| crystal | space group | case | functional | result |
|---|---|---|---|---|
| 4H-SiC | P63mc | Ca on Si's site, 4H polytype, charge 0, spin 1, on the quasi-cubic site of Si, about Cs symmetry, nucleus: C with 4 Si at 1.87 to 1.90 Å, 2.76 Å from the atom with the most spin, mean of 2 alike | HSE06 hybrid DFT | ¹³C Fermi contact term a 8.40 MHz; b(¹³C) (where A∥ = a + 2b) 3.49 MHz; net spin within the atom's Voronoi cell 0.060 electrons; l = 0 projected spin population in the atom's PAW sphere 0.004 electrons; p contribution to the site's PAW-sphere spin magnetisation 0.036 electrons |
| carbon | Fd-3m | (Mg_{C}–Ge_{C}) defect complex, charge -1, spin 1/2, about Cs symmetry, nucleus: C with 4 C at 1.51 to 1.55 Å, 4.37 Å from the atom with the most spin, mean of 2 alike | PBEsol on HSE06 geometries | ¹³C Fermi contact term a 15.4 MHz; b(¹³C) (where A∥ = a + 2b) 1.07 MHz; net spin within the atom's Voronoi cell 0.014 electrons |